DFT-PBE run on MnAl₄Sn (C222₁) finished: net magnetization = 0.00 μB/atom
DFT-HSE06 run on RbFeF₄ (P4/mmm), (001)-plane biaxial strain: +3% finished: net magnetization = 0.00 μB/atom
DFT-PBE run on L12-ordered NiPt₃, (110)-plane biaxial strain: -2.4% finished: net magnetization = 0.00 μB/atom
vdW-DF2 run on Fe3Co2Ni (P-3m1) finished: net magnetization = 2.08 μB/atom
rev-vdW-DF2 run on Re₂O₄Cl₅ (P1), (001)-plane biaxial strain: -0.75% finished: net magnetization = 0.09 μB/atom
DFT-PBEsol run on VSe2, sheet (remark: doubtful) finished: net magnetization = 0.07 μB/atom
RPBE run on Sr₂HfRuO₆ (I4/m), uniaxial strain ε = +1.6% along [100] finished: net magnetization = 0.20 μB/atom
rev-vdW-DF2 run on FeTaS4 (P-6m2), +1.5% biaxial strain in the (0001) plane finished: net magnetization = 0.24 μB/atom
DFT-PBE run on Ca₅Fe₁₇Ge₈ (Amm2) finished: net magnetization = 1.10 μB/atom
DFT-r2SCAN run on Fe₂VO₅ (Cmcm) finished: net magnetization = 0.00 μB/atom
DFT-PBE run on Fe₂Pd (P6̄m2) finished: net magnetization = 1.94 μB/atom
DFT-PBEsol run on Fe₂Co₂N (P4/mmm) finished: net magnetization = 1.56 μB/atom
DFT-PBE run on WReSe4 (P-6m2) finished: net magnetization = 0.06 μB/atom
DFT-PBEsol run on CoNiAl₂ (Pm), (001)-plane biaxial strain: -0.8% finished: net magnetization = 0.08 μB/atom
PBE+U run on Li5FeTi6O16 (Pm) finished: net magnetization = 0.18 μB/atom
DFT-PBEsol run on SrRuO₃ (Imma) finished: net magnetization = 0.36 μB/atom; vs experiment: SrRuO3 (orthorhombic perovskite, Pnma): saturation moment per atom = 0.28 μB